Simulation summary

SnGeSeTe (R3m), (010) surface, 8.3 Å film
functional: AM05
VBM depth below vacuum: 4.56 eV

As2CdRb2Sr (P-4m2)
functional: DD-r2SCANH
computed maximum gap around the Fermi energy: 1.447 eV
computed HOMO-LUMO energy gap ΔE_HL: 1.447 eV